Computed values

m-HfO2, lead substitutional on hafnium, net charge -2 e by r2SCAN meta-GGA (remark: such values missed their lab check, which had only other elements; the frozen core may make Hf's shifts 10 to 20% too large) => initial-state chemical shift of the hafnium 4f binding energy for one atom 3.3 Å from the centre of the defect, referenced to the perfect lattice -0.54 eV, initial-state Hf 4f core-level binding-energy shift relative to the perfect crystal, averaged over 2 atoms 3.5 Å from the defect center (3rd highest value among 3 site types at that distance) -0.51 eV, initial-state Hf 4f BE shift vs. pristine bulk (2-atom average, 3.5 Å from defect center, 2nd highest value of 3 site types there) -0.42 eV, initial-state Hf 4f BE shift vs. pristine bulk (one atom at 3.5 Å from the defect center, highest-valued of 3 distinct environments there) -0.36 eV, initial-state chemical shift of the hafnium 4f binding energy for one atom 3.6 Å from the centre of the defect, referenced to the perfect lattice -0.41 eV, initial-state chemical shift of the hafnium 4f binding energy for one atom 4.0 Å from the centre of the defect, referenced to the perfect lattice -0.55 eV